According to SOGGA11, CrCo [Pnma] (at 5 GPa) has a volume per atom of 11.2 Å^3/atom.
According to MACE-MPA-0 (machine-learned potential), ordered Y2S0.5Te2.5 [C2/m] has a shear modulus (VRH average) of 17.40 GPa, a VRH-averaged elastic modulus E of 43.63 GPa, an isotropic Poisson ratio (VRH) of 0.254, a longitudinal wave speed cL in a polycrystal of 3.221 km/s, an aggregate shear-wave velocity VS of 1.851 km/s and a Debye temperature from elastic constants of 189.8 K.